{"compound": "bare CoSi2(111), ending in a Si-Co-Si trilayer", "system": "surface Si atom (bonded to 3 Co and 2 Si, and to Cl and Ti of the adsorbate; 0.1 Å below the adsorbate-free surface's top heavy atom) beside reacted TiCl4 (split into Cl3Ti (on Co and Si) and Cl (on Co and Si)), coverage 0.91 per nm²", "method": "r2SCAN on r2SCAN+rVV10 geometries", "remark": "other products may be lower", "Q_Bader of Si (ground state) [e]": 0.77, "Bader charge on core-ionised Si, counting the hole's positive charge [e]": -0.16}
{"compound": "NH2- and H-passivated Si(100)-2×1 (one of each per dimer, NH2 lining one side of the row and H the other)", "system": "surface Si atom (bonded to 3 Si, and to Cl of the adsorbate; 1.8 Å below the adsorbate-free surface's top heavy atom) beside reacted Cl2 (split into Cl (on Si) and Cl (with no bond to the surface)), 0.85 nm⁻² coverage", "method": "r2SCAN on r2SCAN+rVV10 geometries", "remark": "other products may be lower", "Q_Bader of Si (ground state) [e]": 0.39, "Bader charge on core-ionised Si, counting the hole's positive charge [e]": -0.59}
{"compound": "bare C54-TiSi2(001)", "system": "surface Si atom (bonded to Si and 3 Ti, and to C of the adsorbate; 0.1 Å above the adsorbate-free surface's top heavy atom) beside intact adsorbed W(CO)6, coverage 0.64 per nm²", "method": "r2SCAN on r2SCAN+rVV10 geometries", "remark": "the thin slab distorts; the surface is metastable, as it has a lower form; at best metastable, as a reacted form is lower", "Q_Bader of Si (ground state) [e]": 0.27, "Bader charge on core-ionised Si, counting the hole's positive charge [e]": -0.43}
{"compound": "amorphous Si3N4 slab terminated by NH2 (4.3 nm⁻²) and NH (4.3 nm⁻²)", "system": "surface Si atom (bonded to 3 N, and to O of the adsorbate; 2.3 Å below the adsorbate-free surface's top heavy atom) beside reacted RuCpEt(CO)2 (inserted into a surface Si-N bond), 0.86 nm⁻² coverage", "method": "r2SCAN on r2SCAN+rVV10 geometries", "remark": "one small patch, and a learned potential made the glass; the surface is metastable, as it has a lower form; other products may be lower", "Q_Bader of Si (ground state) [e]": 3.10, "Bader charge on core-ionised Si, counting the hole's positive charge [e]": 3.13}
{"compound": "α-quartz silicon(IV) oxide", "space_group": "P3_221", "system": "K_i, defect charge of +1", "method": "r²SCAN", "2-atom average of the Si net atomic charge (Bader) at 3.2 Å from the defect center [e]": 3.23, "Bader atomic charge at a single O site (distance to defect centre: 3.4 Å) [e]": -1.61}
{"compound": "bare NiSi (010) substrate (Pnma axes, b < a, c)", "system": "surface Si atom (bonded to 4 Ni and Si, and to N of the adsorbate; level with the adsorbate-free surface's top heavy atom) beside intact adsorbed trisilylamine, 0.89 nm⁻² coverage", "method": "r2SCAN on r2SCAN+rVV10 geometries", "remark": "the thin slab distorts; the surface is metastable, as it has a lower form; partly dissociated, with a bond stretched by over 18%; at best metastable, as a reacted form is lower", "Q_Bader of Si (ground state) [e]": 0.86, "Bader charge on core-ionised Si, counting the hole's positive charge [e]": 0.06}
{"compound": "4H-carborundum", "space_group": "P6_3mc", "system": "(N_C–F_i) defect complex, polytype 4H, defect charge 0, C position with 4-fold Si coordination at 1.89 Å", "method": "r²SCAN", "2-atom average of the Si net atomic charge (Bader) at 3.6 Å from the defect center [e]": 2.71, "Bader atomic charge at a single C site (distance to defect centre: 3.8 Å) [e]": -2.74, "2-atom average of the Si net atomic charge (Bader) at 4.1 Å from the defect center [e]": 2.75}
{"compound": "Si on Ta's site in amorphous Ta50N32O18", "system": "mean over sites", "method": "r²SCAN", "remark": "a learned potential made the glass", "atoms-in-molecules (AIM) charge on Si [e]": 1.02, "volume of the Bader basin of Si [Å3]": 10.8, "local moment on the Si atom [μB]": 0.0, "d_min(Si–X), X = any neighbouring atom [Å]": 2.00}
{"compound": "tungsten monocarbide", "space_group": "P-6m2", "system": "vacancy-assisted silicon migration, on the C sublattice, in a pair with one C vacancy", "method": "r²SCAN", "Bader charge of Si in the lowest-energy configuration [e]": 0.20, "local magnetic moment on Si in the most stable configuration [μB]": 0.0, "defect relaxation volume in the ground state [Å3]": 9.0, "closest Si-W contact in the lowest-energy structure [Å]": 2.31, "closest Si-C contact in the lowest-energy structure [Å]": 2.85}
{"compound": "bare cubic TaN(100), distorted", "system": "Si atom (in Cl2HSi; bonded to H and 2 Cl, and to Ta of the surface) of reacted SiHCl3 (split into Cl2HSi (on Ta) and Cl (on Ta)), coverage 0.65 per nm²", "method": "r2SCAN on r2SCAN+rVV10 geometries", "remark": "the thin slab distorts; the surface is metastable, as it has a lower form; other products may be lower", "Q_Bader of Si (ground state) [e]": 1.56, "Bader charge on core-ionised Si, counting the hole's positive charge [e]": 0.81, "Bader electrons gained by the adsorbate upon core-hole creation (overestimates the charge transfer)": 0.97}
{"compound": "hydroxylated α-Al2O3(0001) surface with 15.3 bridging OH groups per nm²", "system": "Si atom (in ClHSi; bonded to H and Cl, and to 2 O of the surface) of the adsorbed product of the step O-H* + O-SiHCl2* → (O)2SiHCl* + HCl (earlier: SiHCl3 binds at O-H and loses Cl as HCl), 0.73 nm⁻² coverage", "method": "r2SCAN on r2SCAN+rVV10 geometries", "remark": "the product may have lower forms", "Q_Bader of Si (ground state) [e]": 2.99, "Bader charge on core-ionised Si, counting the hole's positive charge [e]": 2.74, "Bader electrons gained by the adsorbate upon core-hole creation (overestimates the charge transfer)": 0.47}
{"compound": "amorphous HfO2 surface with OH at an areal density of 6.7 nm⁻²", "system": "Si atom (bonded to N and 3 C) of intact adsorbed SiMe3(NMe2), 0.84 nm⁻² coverage", "method": "r2SCAN on r2SCAN+rVV10 geometries", "remark": "one small patch, and a learned potential made the glass", "Q_Bader of Si (ground state) [e]": 2.84, "Bader charge on core-ionised Si, counting the hole's positive charge [e]": 2.07, "Bader electrons gained by the adsorbate upon core-hole creation (overestimates the charge transfer)": 0.09}
{"compound": "bare RuAl(110) surface", "system": "Si atom (bonded to 3 H and N) of intact adsorbed SiH3(NiPr2), 1.00 nm⁻² coverage", "method": "r2SCAN on r2SCAN+rVV10 geometries", "remark": "at best metastable, as a reacted form is lower", "Q_Bader of Si (ground state) [e]": 2.73}
{"compound": "an extra Si atom in amorphous Ru70Ta30", "system": "relaxed from the largest voids, mean over sites", "method": "r²SCAN", "remark": "a learned potential made the glass", "Bader charge of Si at its equilibrium site [e]": 0.37, "atomic volume of Si at its relaxed site from Bader analysis [Å3]": 11.0, "magnetic moment of Si at rest (not at a saddle point) [μB]": 0.0, "first-neighbour distance of the Si atom at its local energy minimum [Å]": 2.36}